m-hafnium oxide, (S_O–V_O) defect complex, charge -1, spin 1/2, on the O site with 3 Hf at a mean 2.08 Å and the O site with 3 Hf at a mean 2.08 Å, about C1 symmetry, nucleus: Hf with 7 O at 2.05 to 2.24 Å, 3.49 Å from the atom with the most spin by HSE06 (remark: this charge is never the stable one) -> Voronoi spin population of the atom 0.011 electrons, integrated d spin density inside the atomic PAW sphere 0.011 electrons